* monoclinic HfO2 (P21/c), Sn on Hf's site next to Sn on Hf's site, charge +1, spin 1/2, about C1 symmetry, nucleus: O with 1 Sn at 2.17 Å and 2 Hf at 2.18 to 2.24 Å, with the most spin: HSE06 ¹⁷O A_iso -47.6 MHz, electron–nuclear dipolar coupling constant T for ¹⁷O (A∥ = A_iso + 2T) -119 MHz, e²qQ/h for ¹⁷O -13.1 MHz, asymmetry of the EFG tensor 0.33, local spin population from Voronoi analysis 0.799 electrons, atomic s spin population ρs (PAW sphere) 0.012 electrons
* α-alumina (R-3c), Be substitutional on Al (BeAl), charge +2, spin 3/2, about C3 symmetry, nucleus: O with 3 Al at 1.89 to 2.00 Å, with the most spin, mean of 3 alike: DD-PBE0 on HSE06 geometries ¹⁷O A_iso -20.4 MHz, electron–nuclear dipolar coupling constant T for ¹⁷O (A∥ = A_iso + 2T) -41.6 MHz, e²qQ/h for ¹⁷O -13.2 MHz, local spin population from Voronoi analysis 0.822 electrons
* monoclinic zirconia, La–Si defect pair (LaZr–SiZr), charge 0, spin 1/2, about C1 symmetry, nucleus: O with 1 Si at 1.69 Å, 1 Zr at 2.20 Å and 1 La at 2.55 Å, 2.13 Å from the atom with the most spin: HSE06 (remark: a lower, rearranged state exists) ¹⁷O A_iso -79.6 MHz, electron–nuclear dipolar coupling constant T for ¹⁷O (A∥ = A_iso + 2T) -42.1 MHz, e²qQ/h for ¹⁷O 5.12 MHz, asymmetry of the EFG tensor 0.12, local spin population from Voronoi analysis 0.248 electrons, atomic s spin population ρs (PAW sphere) 0.011 electrons